Calculated properties

Pb2CdI6 (space group P-31m) / r2SCAN+rVV10 (on a learned potential's structures, which DFT didn't relax again where its forces were small, with any size correction from that potential's own relaxations) / Em(V_I) along the lowest-barrier path 0.46 eV